{"formula": "Y2PdAgGa4", "sg": "Amm2", "xc": "DFT-r2SCAN", "density of states at the Fermi level [per eV per atom]": 0.26}
{"formula": "Ca3BiP", "sg": "Pm-3m", "xc": "r²SCAN+rVV10", "6s orbital population per Bi atom (occupied states)": 1.9, "normalized first moment of the occupied Bi 6s projected density of states about the VBM [eV]": -9.96, "6p orbital population per Bi atom (occupied states)": 4.8, "normalized first moment of the occupied Bi 6p projected density of states about the VBM [eV]": -1.41, "3p orbital population per P atom (occupied states)": 5.0, "normalized first moment of the occupied P 3p projected density of states about the VBM [eV]": -2.42}